DFT results

formula & symmetry & functional & EBP − E_VBM [eV] \\
\hline
Ca₂SnO₄ & No. 55 & an estimate of the branch point (r2SCAN) & 3.03 \\